When In5NP2As2 (R3m) ((0001) plane strained biaxially by -0.8%) is calculated with DFT (PBEsol) (remark: without LO-TO splitting), the highest zone-center phonon frequency is 498 cm⁻¹. When CV2 (P-3m1) is calculated with hybrid DFT (HSE06) (remark: doubtful: it includes the strain energy of another functional's geometry), the formation energy is -0.65 eV per atom. Experiment gives CV2 (phase not stated) a formation enthalpy of -147.4 kJ/mol.